Simulation summary

palladium indium germanide Pd5In2Ge (Pbam), (1 0 0)-oriented surface, film 14.0 angstroms in thickness
functional: v2-sregTM
electron work function: 4.42 eV

Ga5NPAs3 (Cm)
functional: r2SCAN
remark: doubtful: the gap is so narrow that the bands may be inverted
CBM effective mass: 0.06 mₑ

trigermanium tetranitride (Ge3N4) (I4_1/amd), Ru_Ge defect (6-fold site), 1-in-12 replacement
functional: r2SCAN-L
total spin moment m_s of the cell: 1.999 μ_B
maximum local spin moment: 1.433 μ_B

Pt5Al (P-62m), neutral H interstitial, 36-atom cell, Al-rich
functional: MACE-MPA-0 (machine-learned potential)
ΔE_f: 0.46 eV

hafnium zirconium oxide HfZrO (P2/m)
functional: LDA
calculated E_g: 0.00 eV

KMgSbCl6 (P312)
functional: PBEsol+D3(BJ)
remark: doubtful: it relaxed to a cell whose proportions differ from the given one's by over 8%
elastic constant C44: 8.82 GPa
polycrystalline Poisson's ratio ν (Hill average): 0.392
longitudinal sound velocity v_l (polycrystalline): 3.710 km/s
S-wave velocity of the polycrystalline material: 1.562 km/s
Debye temperature derived from elastic moduli: 176.4 K

CrPS4 (C2/m), As substituting for P, 1 in 6
functional: r2SCAN
total spin moment m_s of the cell: 18 μ_B
maximum local spin moment: 2.848 μ_B

tin silicide SnSi3 (Imm2), (0 1 0)-oriented surface, hydrogen-terminated film, 13.2 Å thick
functional: N12-SX
ionization potential: 4.56 eV